Computed values

* La_Zr–V_O complex at the 180° (010) domain wall in orthorhombic Pca2_1 ZrO₂, Pbca-type DW (tetragonal-mode reversal, no polar-layer shift), charge state +1, complex at (0, 0, 0) and (-0.25, -0.25, -0.25) of the nonpolar parent, 3-coordinate O site, 54 Å² of DW per complex, DW migration with O crossing the cation plane: PBEsol on r2SCAN+rVV10 geometries (remark: not checked against measurements) energy barrier for moving the defect-free domain wall over the same wall area 0.650 eV
* isolated neutral H–Sr atom pair, lowest electronic state found, relative to the separated-atom limit: scalar-relativistic ωB97M-V (remark: not checked against measurements) interaction energy at a separation of 0.6 Å 65.76 eV, interaction energy at a separation of 0.7 Å 41.10 eV, interaction energy at a separation of 0.8 Å 26.75 eV, interaction energy at a separation of 0.9 Å 17.89 eV, interaction energy at a separation of 1 Å 12.04 eV, interaction energy at a separation of 1.1 Å 8.057 eV
* rutile TiO2 with 2 Al for Ti and 1 O vacancy in 8 formula units, lowest arrangement found, (101) film strained 50% of the way to the lattice of IrO2, space group P1, the ideal rutile cell's axes: DFT (PBEsol) (remark: the same calculation in PBEsol on the r2SCAN+rVV10 structure missed its lab check) electronic contribution to the permittivity along a 5.56, ion-clamped dielectric constant along b 5.49, optical dielectric constant along the c axis 6.47
* CH₃CH(C)NCHCNC(CH)CH₂ on Ni(111): r2SCAN+rVV10//rev-vdW-DF2 (remark: the same calculation in rev-vdW-DF2 missed its lab check) formation energy w.r.t. CH₄(g) + NH₃(g) + H₂(g) 11.14 eV
* Al₂Cu (I4/mcm, #140), H atoms dispersed at random in the lattice interstices, concentration of 6.2 per 100 host sites: DFT (PBEsol) Fermi-level DOS per atom 0.30 states/(eV atom)
* half-Heusler HfRuSb, structure optimized with r2SCAN: HSE06 + Boltzmann transport with a constant mean free path (remark: not checked against measurements) orbital contribution to the transverse MR ratio (3-axis avg., B·λ = 100 T·nm) 0.48 %, orbital contribution to the transverse MR ratio (3-axis avg., B·λ = 1000 T·nm) 19 %, longitudinal orbital magnetoresistance Δρ/ρ at Bℓ = 100 T nm, averaged over three axes 0.38 %, longitudinal orbital magnetoresistance Δρ/ρ at Bℓ = 1000 T nm, averaged over three axes 15 %
* bare Ru(0001), butylamine adsorbed, 1.01 nm² cell, gas at 10 Pa: transition-state theory on r2SCAN+rVV10 log10 of the equilibrium fractional coverage of the molecular (non-dissociated) precursor state at 250 °C, ignoring its reactions 0.0
* SiHCl₂* → SiHCl* + Cl* on the Si-terminated tetragonal MoSi₂(112) surface: r2SCAN+rVV10//rev-vdW-DF2 (remark: not checked against measurements) reaction energy with each species adsorbed separately -0.44 eV
* bixbyite-phase In₂O₃(111) after hydroxylation, with 3.4 OH/nm² in bridging positions, N atom (in C9H24HfN3; bonded to 2 C and Hf; accepting an H bond from O) of the adsorbed product of the step O-H* + Hf(NEtMe)4 → O-Hf(NEtMe)3* + HNEtMe, surface coverage 0.56 nm⁻²: PBEsol ΔSCF on r2SCAN+rVV10 geometries (remark: not checked against measurements; the product may have lower forms; less sure, as electrons probably drifted into a level that the hole pulls down) XPS chemical shift of N 1s referenced to N bonded to 2 C and one Hf in TEMAHf vapor -0.79 eV
* Si, substitutional gold dopant: r2SCAN meta-GGA (remark: may be far off, from a poor partition) gold Bader net charge at a total defect charge of +1 -1.18 e, gold Bader net charge at a total defect charge of 0 -1.30 e, gold Bader net charge at a total defect charge of -1 -1.47 e
* polar orthorhombic (Pca21) ZrO2 with N on 1.56% of the anion sites and F on 1.56% of the anion sites, stress-free, Zr32O62NF cell, single domain, axis 1 the long one and 3 along the polarization as counted from fluorite: r2SCAN+rVV10 (remark: not checked against measurements) piezoelectric stress constant e33 -1.50 C/m², piezoelectric stress constant e31 -1.60 C/m², piezoelectric stress constant e32 -1.82 C/m², piezoelectric stress constant e15 -0.26 C/m², piezoelectric stress constant e24 0.70 C/m²
* α-quartz SiO₂(0001) with a silanol number of 9.7 OH/nm² (all geminal), etch step (*O)2SiF2 + Cl2(g) → (*O)SiClF2 + *OCl (Cl2 breaking the Si-O back bond), 1.44 nm² supercell: HSE06-D3(BJ)//r2SCAN+rVV10 with a ωB97M-V cluster correction (remark: not checked against measurements; a ligand bridges two atoms, which the equation doesn't show) ΔE_rxn from isolated reactants to product 2.23 eV
* fluorinated α-phase Al₂O₃(0001) with 15.3 F per square nanometre, ligand transfer F* + BCl3 → Cl* + BFCl2, which hands Cl to a top Al atom (originally bonded to 3 O and 3 F; already with 2 Cl in place of as many F), surface unit cell of 1.37 nm²: rev-vdW-DF2//r2SCAN+rVV10 (remark: not checked against measurements; a surface atom is also pulled from its site) energy of the adsorbed product state with respect to the separated reactants 0.82 eV
* threefold-coordinated Si with a dangling bond and three Si neighbours near the interface of SiO₂ with Si₀.₇₅Ge₀.₂₅(001) pseudomorphically strained to Si, 0.8 Å into the Si0.75Ge0.25 from interface 2, total charge 0, reaction: Si• + HF → Si-F + H: r2SCAN + transition-state theory with a kT/h prefactor (remark: one path at one site in one model; the released atom ends up bonded, not free; not checked against measurements) lg(k_f/s⁻¹), ZPE-corrected, at 125 °C 2.2, lg(k_f/s⁻¹), ZPE-corrected, at 400 °C 6.8
* wurtzite GaN with Sb on 4.17% of the cation sites, stress-free, one quasi-random Ga46Sb2N48 cell: r2SCAN meta-GGA (remark: not checked against measurements) √(C_33^D/ρ) 7.70 km s⁻¹
* amorphous InGaZnO_x (In/Ga/Zn molar ratio 1/2/1), Ga atom (bonded to 5 O; 2.79 Å from the defect) at an O vacancy holding one H (charge -1; as H on metal; the missing O was bonded to 1 Ga and 3 Zn; nearest metals Zn at 1.7 Å, Zn at 1.8 Å, Zn at 2.3 Å, Ga at 2.8 Å and In at 3.5 Å): HSE06 on r2SCAN geometries (remark: such values missed their lab check; a learned potential made the glass; metals trap two of the electrons, and in HSE06 such forms are almost never as stable as charge +1) ⁷¹Ga QCC (C_Q) -25.7 MHz